{"formula": "Pt3Cu4", "sg": "I4/mmm", "case": "(100) surface, 4.1 Å film", "xc": "DFT (r2SCAN)", "DOS within ~0.2 eV of E_F [states/eV per atom]": 0.779}
{"formula": "Zn₄Mg₆Sr", "sg": "P6̄m2, hexagonal", "case": "neutral magnesium interstitial, 33-atom supercell", "xc": "DFT-PBEsol", "DOS within ~0.4 eV of E_F [states/eV per atom]": 0.367}
{"formula": "Bi₂U", "sg": "P4/nmm, tetragonal", "xc": "rVV10", "remark": "not the ground state; doubtful: it includes the strain energy of another functional's geometry", "formation energy [eV atom⁻¹]": 0.01, "lab value": "formation enthalpy -0.354 eV/atom (298 K)"}
{"formula": "TaMo3Se4Te4", "sg": "P1", "case": "neutral Te-on-Se antisite (site 2 of 4), 24-atom cell, from the pure elements", "xc": "rVV10", "remark": "doubtful: it relaxed to a cell whose proportions differ from the given one's by over 8%", "formation enthalpy [eV]": 0.76}
{"formula": "NiScNO", "sg": "Pmmm, orthorhombic", "case": "neutral vacant oxygen site, 32-site supercell, all Δμ = 0 relative to the elemental phases", "xc": "DFT (r2SCAN)", "formation enthalpy [eV]": 4.29}
{"formula": "InZnLa", "sg": "P6₃mc, hexagonal", "case": "magnesium-on-zinc substitution, 1 in every 8 substituted", "xc": "MS0", "remark": "doubtful: it includes the strain energy of another functional's geometry", "substitutional energy [eV]": 0.43}
{"formula": "beta-TiBa₂O₄", "case": "hafnium-on-titanium substitution, 1 in every 4 substituted", "xc": "DFT (r2SCAN)", "remark": "doubtful: two programs disagree under PBEsol", "substitutional energy [eV]": 0.30}
{"formula": "Cd₃Gd", "sg": "P6₃/mmc, hexagonal", "xc": "DFT (r2SCAN)", "magnetic moment per atom [μB per atom]": 1.88}
{"formula": "ZrMoN", "sg": "P4/nmm", "case": "(100) surface, 4.8 Å film", "xc": "hybrid DFT (HSE06)", "DOS within ~0.2 eV of E_F [states/eV per atom]": 0.744}
{"formula": "GaAu(110)", "sg": "Pnma, orthorhombic", "case": "d_slab = 4.7 Å", "xc": "DFT (r2SCAN)", "mean NN distance [Å]": 2.563, "separation of the film's two opposite outermost atomic planes [Å]": 2.957, "min. internuclear distance [Å]": 2.528}
{"formula": "Au₂CoLa₅(010)", "sg": "Pbam, orthorhombic", "case": "d_slab = 12.4 Å", "xc": "MACE-MPA-0 (machine-learned potential)", "surface formation energy [J m⁻²]": 0.59}
{"formula": "NaCl-type CdSe", "case": "lutetium-on-cadmium substitution, 1 in every 16 substituted", "xc": "DFT-PBEsol", "DOS within ~0.4 eV of E_F [states/eV per atom]": 0.068}
{"formula": "Al₄CoIr₅(110)", "sg": "P4/mmm, tetragonal", "case": "d_slab = 4.2 Å", "xc": "HISS", "vacuum work function [eV]": 4.95}
{"formula": "NaO", "sg": "P63/mmc", "case": "(11-20) surface, 5.5 Å film", "xc": "HISS", "theoretical smallest direct gap [eV]": 3.676}
{"formula": "AgHg2InSe4", "sg": "I-42m", "xc": "PET-MAD-S 1.6 (machine-learned potential)", "K_0 [GPa]": 47}
{"formula": "ZnPd₅(101̄0)", "sg": "P6̄2m, hexagonal", "case": "d_slab = 8.2 Å", "xc": "hybrid DFT (HSE06)", "vacuum work function [eV]": 4.64}
{"formula": "Cs2PdH4", "sg": "I4/mmm", "xc": "DFT-PBEsol", "G_H [GPa]": 5.05, "aggregate Young's modulus Y (VRH) [GPa]": 13.37, "second-order elastic constant C11 [GPa]": 16.06, "second-order elastic constant C12 [GPa]": 9.76, "second-order elastic constant C13 [GPa]": 9.62, "second-order elastic constant C33 [GPa]": 25.44}
{"formula": "Zr3NbPd2", "sg": "P4/mmm", "xc": "hybrid DFT (HSE06)", "theoretical VBM–CBM gap [eV]": 0.00}
{"formula": "AlLiS₂", "sg": "I4̄2d, tetragonal", "xc": "hybrid DFT (HSE06)", "conduction-band effective mass [m_0]": 0.42}
{"formula": "D03 Mn₃Si(110)", "case": "d_slab = 7.9 Å", "xc": "DFT-PBEsol", "magnetic moment per atom [μB per atom]": 0.86}
{"formula": "WGe₂", "sg": "I4/mmm, tetragonal", "case": "silver-on-tungsten substitution, 1 in every 9 substituted", "xc": "r2SCAN+rVV10", "DOS within ~0.4 eV of E_F [states/eV per atom]": 0.212}
{"formula": "HfCu₂P₂", "sg": "P3̄m1, trigonal", "xc": "DFT-PBEsol", "formation energy [eV atom⁻¹]": -0.67}
{"formula": "AlNiS₂", "sg": "I4̄2d, tetragonal", "case": "platinum-on-nickel substitution, 10% Pt doping", "xc": "hybrid DFT (HSE06)", "remark": "doubtful: it relaxed to a cell whose proportions differ from the given one's by over 8%", "DOS within ~0.4 eV of E_F [states/eV per atom]": 0.011, "net spin magnetisation per cell [μ_B]": 10, "largest atomic spin magnetic moment [μ_B]": 0.963}
{"formula": "Rh₄Mo", "sg": "C2/m, monoclinic", "case": "manganese-on-molybdenum substitution, 1 in every 6 substituted", "xc": "DFT (r2SCAN)", "lattice parameter a [Å]": 8.528, "cell length b [Å]": 3.845, "unit cell dimension c [Å]": 6.031, "average distance from the impurity site to the 12 nearest atoms [Å]": 2.718, "ΔV_atom/V_atom [%]": -0.256}
{"formula": "Ca4Ga2Al", "sg": "R-3m", "xc": "DFT (r2SCAN)", "atomic volume [Å^3/atom]": 27.8}
{"formula": "Ga4Al2P3As3", "sg": "Pm", "case": "neutral Ga-on-As antisite (site 2 of 3), 24-atom cell, from the pure elements", "xc": "DFT (r2SCAN)", "remark": "doubtful", "formation enthalpy [eV]": 2.06}
{"formula": "Sc₂Y₃", "sg": "R3̄m, rhombohedral", "xc": "DFT-PBEsol", "formation energy [eV atom⁻¹]": 0.06}
{"formula": "Zn₃Sr", "sg": "C2/m, monoclinic", "case": "lithium-on-zinc substitution (site 3 of 3), 1 in every 27 substituted", "xc": "r2SCAN+D3(BJ)", "DOS within ~0.4 eV of E_F [states/eV per atom]": 0.450}
{"formula": "GaSeS", "sg": "P1, triclinic", "case": "neutral vacant selenium site (2-fold site), 36-site supercell, all Δμ = 0 relative to the elemental phases", "xc": "DFT (r2SCAN)", "formation enthalpy [eV]": 0.75}
{"formula": "ReYbBa₂O₆", "sg": "Fm3̄m, cubic", "case": "arsenic-on-oxygen substitution, 1 in every 24 substituted", "xc": "DFT (r2SCAN)", "remark": "doubtful: the run may have ended in a false, metastable or unconverged electronic or spin state", "DOS within ~0.4 eV of E_F [states/eV per atom]": 1.008}
{"formula": "Pt₄Th₃", "sg": "R3̄, rhombohedral", "case": "neutral vacant platinum site (site 3 of 3), 28-atom supercell", "xc": "r2SCAN+D3(BJ)", "DOS within ~0.4 eV of E_F [states/eV per atom]": 0.648}
{"formula": "Pb₂Na₂S₃", "sg": "C2/m, monoclinic", "xc": "hybrid DFT (HSE06)", "lattice parameter a [Å]": 14.06, "cell length b [Å]": 4.304, "unit cell dimension c [Å]": 7.130, "mass density [g/cm3]": 4.565, "mean NN distance [Å]": 2.683, "conventional unit-cell parameter β [°]": 110.3}